First-principles data

We ran harmonic transition-state theory on r2SCAN+rVV10//rev-vdW-DF2 on the surface reaction RhCl(CO)2_ads → Rh(CO)2_ads + Cl_ads on Rh(111) with 9.9 × 10¹⁴ cm⁻² of preadsorbed O (surface cell area 1.01 nm²) (remark: the same calculation in rev-vdW-DF2 missed its lab check on clean surfaces' barriers; the layer rearranges into a higher form than its reference, and a lower one may exist; the search may have missed a lower arrangement of the layer; the slab's lower magnetic state isn't used) and found that its lg(k_fwd/s⁻¹) at 200 °C is 5.9, its lg(k_fwd/s⁻¹) at 300 °C is 7.1, its lg(k_fwd/s⁻¹) at 400 °C is 8.0, its common logarithm of the rate constant of the back reaction in s⁻¹ per site, at 300 °C and unit coverages is 11.4 and its log10 of the reactive sticking coefficient at 300 °C, neglecting site blocking by the layer is 0.0.
We ran harmonic transition-state theory on r2SCAN+rVV10//rev-vdW-DF2 on CHC* dissociation into CH* and C* on the Si-terminated Mo5Si3(110) surface (remark: the same calculation in rev-vdW-DF2 missed its lab check on barriers; the barrier may be far too high, as the path may not begin at the reactant's lowest pose) and found that its lg(k_fwd/s⁻¹) at 200 °C is -6.0, its lg(k_fwd/s⁻¹) at 300 °C is -2.8, its lg(k_fwd/s⁻¹) at 400 °C is -0.5 and its common logarithm of the rate constant of the back reaction in s⁻¹ per site, at 300 °C and unit coverages is -0.5.